We ran r2SCAN, for its lowest face on Sc2TcAg2 in I4/mmm and found that its surface formation energy per unit area is 1.13 J/m^2 and its workfunction ϕ is 4.09 eV.
When orthorhombic Ca$_{4}$In$_{2}$N in Cmmm, #65 is calculated with r2SCAN+rVV10, for its lowest face, the surface formation energy per unit area is 0.90 J/m^2 and the workfunction ϕ is 3.01 eV.